Calculations on the recoil ejection of GeCl from the surface of Si0.5Ge0.5(100)-(2×1) with one H on each dimer atom, then H replaced by Cl at 4.9 per nm² (kick along the outward normal to the group GeCl as a whole, which has 2 Ge-Si and 1 Ge-Ge bonds to the surface and whose Ge lies 2.10 Å below the highest atom, 1.22 nm² cell at 0 K) with r2SCAN molecular dynamics (remark: not checked against measurements) yield an outward translational energy of desorbed GeCl (estimated, 7.221 eV recoil) of 0.06 eV and an outward translational energy of desorbed GeCl (estimated, 7.618 eV recoil) of 0.56 eV. Calculations on gaseous Y(OH)(OEt)2 (name: diethoxo(hydroxo)yttrium) with ωB97M-V without VV10//ωB97X-D3(BJ) (remark: not checked against measurements) yield a static electronic polarizability (α_xx + α_yy + α_zz)/3 of 15.3 Å3. With HSE06 ΔSCF on r2SCAN+rVV10 geometries, we obtain for a C atom (bonded to 3 H and C; 2.1 Å above the adsorbate-free surface's top heavy atom; one of 2 alike) of intact adsorbed AlEt3 on clean Ge(100)-p(2×2) with buckled dimers (coverage 0.78 per nm²) (remark: not checked against measurements; at best metastable, as a reacted form is lower) a ΔBE(C 1s) vs. C bonded to 3 H and C in AlEt3(g) of -1.42 eV. Calculations on a single Co adatom on two layers of pseudomorphic Pd on Ru(0001) with r2SCAN+rVV10 (remark: the added element's arrangement is assumed) yield a shortest adatom–Pd bond length at the global-minimum site of 2.40 angstrom, an elevation above the unadsorbed surface's outermost atom at the energetically lowest site of 1.82 angstrom, a Bader charge at the most stable site of 0.53 e, an unsigned Hirshfeld spin moment of the adatom in its ground-state adsorption site of 2.56 μ_B and a hcp−fcc hollow-site energy difference of -0.022 eV.